Computed values

Calculations on MgZnO2 (Pmc21) with Mo on 12.5% of the Zn sites (2.6×10²¹ cm⁻³) (ordered alloy, periodic array of neutral dopants, at the undoped r2SCAN lattice, site symmetry m, no spin-orbit coupling) with HSE06 on r2SCAN geometries (remark: not checked against measurements; the host is distorted throughout the cell; another form is close in energy, and other methods may prefer it; the valence band edge is ill-defined) yield a band centre of the lowest spin-majority Mo d band within the conduction band, measured from the valence band maximum of 4.99 eV, a minimum energy of the lowest spin-majority Mo d level in the CB, measured from the valence band maximum of 4.86 eV, an E_top − E_VBM of the lowest majority-spin Mo d resonance in the conduction band of 5.07 eV, a lowest majority-spin Mo d-level occupancy in the CB of 0.0 % and a Mo character of the lowest majority spin Mo d-derived conduction-band level of 71 %.